Simulation summary

crystal	space group	case	observed	theory	work function φ [eV]
hexagonal C4 Mo1 N1 Zr4	P6₃/mmc, no. 194	(10-12)-oriented surface	-	r²SCAN	3.65
cubic Ru-Ir-Ga compound RuIr₃Ga₄	Im-3m, no. 229	(2 1 1)-oriented surface	-	r²SCAN	4.81
Sc3ZrAs4	P4/mmm	(110) surface	-	r²SCAN	3.89
tetragonal lanthanum nickel germanide LaNi₃Ge₃	P4/nmm, no. 129	(0 0 1)-oriented surface, spin-paired calculation	-	r²SCAN	4.76
tetragonal Pt-Be compound PtBe	P4/mmm, no. 123	(2 0 1)-oriented surface	-	r²SCAN	4.88
ZrAsP	Pmma	(001) surface	-	r²SCAN	5.57
Sc2PtGe6	Cmmm	(151) surface	-	r²SCAN	4.43
La4Ga2O	I4/mmm	(001) surface	-	r²SCAN	2.43
monoclinic thulium rhodium germanide Tm₂Rh₃Ge₅	C2/c, no. 15	(0 0 1)-oriented surface	-	r²SCAN	4.32
hexagonal iridium boride Ir₂B	P6₃/mmc, no. 194	(20-21)-oriented surface	-	r²SCAN	5.33
cubic tungsten carbide	Pm-3m, no. 221	(1 0 0)-oriented surface	WC (P-6m2): work function 4.3 eV	r²SCAN	3.71
rhombohedral tantalum zinc carbide Ta₁₃ZnC₁₄	R-3, no. 148	(3-1-24)-oriented surface	-	r²SCAN	3.60
HfZr2C3	C2/m	(10-1) surface	-	r²SCAN	4.07
Tb5Ag2Sb	Fmmm	(311) surface	-	r²SCAN+rVV10	3.04
orthorhombic sodium molybdenum oxide NaMoO₃	Cmcm, no. 63	(0 1 0)-oriented surface	-	r²SCAN	3.16
Sc5Rh2	C2/c	(30-1) surface	-	r²SCAN	3.21
monoclinic S2 Sb5 Se5	C2/m, no. 12	(1 0 1)-oriented surface	-	r²SCAN+rVV10	4.63
tetragonal Ti-Os-Cd compound Ti₃Os₂Cd₂	I4/mmm, no. 139	(0 0 1)-oriented surface	-	r²SCAN	3.55
Nb3GaSi5	Cmcm	(103) surface	-	r²SCAN	4.25
cubic iridium silicide Ir₂Si	Fm-3m, no. 225	(3 3 1)-oriented surface	-	r²SCAN	5.14
orthorhombic zirconium diarsenide	Pnnm, no. 58	(1 0 0)-oriented surface	-	r²SCAN	4.18
pyrite-type PtSb2	Pa-3	(211) surface	-	r²SCAN+rVV10	4.84
cubic titanium gallium nitride Ti₃GaN	Pm-3m, no. 221	(1 1 0)-oriented surface	-	r²SCAN	2.92
L12 ZrRh3	Pm-3m	(221) surface	-	r²SCAN	4.22